First-principles data

compound, space group, functional, remark, mixing enthalpy with respect to P-3m1 Ba3Ta2CrO9 and P-3m1 Ba3Nb2CrO9 [meV/atom]
trigonal Ba3TaNbCrO9, P3m1, SevenNet-0 (machine-learned potential), doubtful: the cell and its end members may not have kept one structure, 1.408